According to PBEsol, orthorhombic HfRhAs(001) surface (space group Pnma, No. 62) (11.3 Å film) has a work function of 4.02 eV.

According to PBEsol, tetragonal Ti<sub>2</sub>WB<sub>2</sub>(100) surface (space group P4/mbm, No. 127) (6.0 Å film) has a work function of 3.89 eV.

According to r2SCAN, the (100) surface of Pd5Au (space group Cmmm) (7.8 Å film) has a work function of 5.18 eV.

According to LDA, monoclinic Mn<sub>2</sub>Fe<sub>3</sub>(100) surface (space group C2/m, No. 12) (5.7 Å film) has a work function of 3.42 eV.

At the HSE06 level, Ge substituting for Bi in a sheet of SrBiSe2F (1 in 4) (remark: doubtful) shows a work function of 5.27 eV.

At the HSE06 level, cubic RuPdZnGa(110) surface (space group F-43m, No. 216) (4.2 Å film) shows a work function of 4.61 eV.

At the PBEsol level, cubic CaAlF<sub>6</sub>(001) surface (space group Fm-3m, No. 225) (12.1 Å film) shows a work function of 9.30 eV.

According to BEEF-vdW, trigonal Ir<sub>7</sub>Rh<sub>2</sub>(0001) surface (space group P-31m, No. 162) (13.2 Å film) has a work function of 5.71 eV.

At the optB86b-vdW level, hexagonal HfCu<sub>2</sub>(10-11) surface (space group P6/mmm, No. 191) (20.1 Å film) shows a work function of 4.37 eV.

At the r2SCAN level, monoclinic Zr<sub>5</sub>NbC<sub>6</sub>(010) surface (space group C2/m, No. 12) (14.7 Å film) shows a work function of 3.01 eV.

At the HSE06 level, a (101) film of Au2In (about 9 Å thick) (remark: doubtful: this k-mesh is coarse for a metal) shows a work function of 4.54 eV.

At the LDA level, a (110) slab of ScIrGa<sub>2</sub> (about 8 Å thick (on the ordered crystal's own axes), with Hf for the outermost Sc) shows a work function of 4.04 eV.

At the rMS-RPBEl level, a (110) slab of TaCuZn<sub>2</sub> (about 8 Å thick, with Au for the outermost Cu) shows a work function of 4.34 eV.

At the LDA level, tetragonal VPd<sub>2</sub>Cu(110) surface (space group P4/mmm, No. 123) (7.7 Å film) shows a work function of 4.76 eV.

At the HSE06 level, tetragonal CoAu<sub>2</sub>Zn<sub>5</sub>(100) surface (space group I4/mmm, No. 139) (5.9 Å film) shows a work function of 4.46 eV.

At the r2SCAN+rVV10 level, rhombohedral Pt<sub>2</sub>NiAl<sub>4</sub>(10-10) surface (space group R-3m, No. 166) (4.8 Å film) shows a work function of 4.51 eV.

At the r2SCAN level, the (010) surface of V3Mo (space group Cmcm) (8.4 Å film) shows a work function of 4.70 eV.

At the PBEsol level, tetragonal Sc<sub>5</sub>IrZn<sub>4</sub>(101) surface (space group P4/mmm, No. 123) (12.8 Å film) shows a work function of 3.52 eV.

At the optB86b-vdW level, tetragonal Fe<sub>2</sub>AlSi(110) surface (space group P4/mmm, No. 123) (15.7 Å film) shows a work function of 4.97 eV.

According to r2SCAN, hexagonal YNb<sub>2</sub>B<sub>6</sub>(10-10) surface (space group P6/mmm, No. 191) (9.4 Å film) has a work function of 5.02 eV.

According to AM05, cubic Ba<sub>2</sub>ZnIn(110) surface (space group Fm-3m, No. 225) (11.6 Å film) has a work function of 1.37 eV.

According to SG4, the (010) surface of WSi3C4 (space group Cm) (7.7 Å film) has a work function of 4.57 eV.

At the LDA level, the (110) surface of NbRh (space group P21/m) (9.5 Å film) shows a work function of 4.58 eV.

At the HSE06 level, ZrNiAl-type ScRuSi(10-10) surface (11.9 Å film) shows a work function of 4.02 eV.

According to r2SCAN, tetragonal Ti<sub>3</sub>Ru<sub>2</sub>Pt(101) surface (space group P4/mmm, No. 123) (5.9 Å film) has a work function of 3.77 eV.

According to MS-PBEl, cubic TiIrZnGa(110) surface (space group F-43m, No. 216) (8.6 Å film) has a work function of 4.39 eV.

At the PBEsol level, hexagonal Hf<sub>6</sub>GeAs<sub>2</sub>(10-10) surface (space group P-62m, No. 189) (12.4 Å film) shows a work function of 3.90 eV.

According to PBEsol, hexagonal PdNiGe(10-10) surface (space group P-62m, No. 189) (16.1 Å film) has a work function of 4.72 eV.

At the PBEsol level, monoclinic Sc<sub>3</sub>AsSe<sub>2</sub>(010) surface (space group C2/m, No. 12) (11.5 Å film) shows a work function of 3.61 eV.

According to r2SCAN, the (100) surface of NiAl2 (space group I4/mmm) (10.0 Å film) has a work function of 4.64 eV.

According to optB88-vdW, the (110) surface of Ta4WRu (space group P4/mmm) (9.0 Å film) has a work function of 4.29 eV.

At the PBEsol level, the (11-20) surface of HfNbCSn (space group P-3m1) (8.2 Å film) shows a work function of 3.83 eV.